DFT results

Rb2Pd4U6S17 (No. 128) | r²SCAN | electron mass (in the ab plane): 3.1 m_e | electron mass (along c): 4.6 m_e
Mg2In2S5 (No. 164) | r²SCAN+rVV10 | electron effective mass: 0.24 electron masses